Simulation summary

Compound & Symmetry & Functional & Remark & Elastic Debye temperature θ$_{D}$ [K] \\
\hline
Cs$_{2}$BaCa$_{2}$Se$_{4}$ & C2/m, no. 12 & DFT (PBEsol) & - & 146.2 \\
MnAg$_{2}$ & P4/nmm, no. 129 & r2SCAN meta-GGA & not the ground state & 252.5 \\
Sn$_{5}$Te & C2/m, no. 12 & DFT (PBEsol) & - & 177.0 \\
GaGe$_{2}$Sb & I$\bar{4}$2d, no. 122 & DFT (PBEsol) & - & 280.8 \\
Ba$_{2}$CdO$_{3}$ & P$\bar{3}$m1, no. 164 & DFT-LDA & - & 256.8 \\
LiZnH$_{3}$ & R$\bar{3}$c, no. 167 & DFT (PBEsol) & - & 406.0 \\
FePdPt$_{2}$ & P4/mmm, no. 123 & HSE06 hybrid DFT & - & 331.2 \\
Li2CdSnS4 & I-42m & DFT (PBEsol) & - & 253.6 \\
In3Ga2AlSb6 & Pmm2 & DFT (PBEsol) & - & 215.7 \\
Be$_{2}$AuGaSe$_{4}$ & I$\bar{4}$2m, no. 121 & DFT (PBEsol) & - & 276.0 \\
GaAl$_{2}$N$_{2}$P & P2$_{1}$, no. 4 & PET-OMAD-S (machine-learned potential) & - & 650.6 \\
TaRh & P4/mmm, no. 123 & BEEF-vdW & - & 318.5 \\